Computed values

Compound, Symmetry, Theory, Remark, Formation energy per atom [eV per atom]
trigonal YTlGeI₆, P312, r²SCAN+SOC, -, -1.1
monoclinic Na₂BiInSe₄, P2/m, DFT-LDA, doubtful: it includes the strain energy of another functional's geometry, -0.7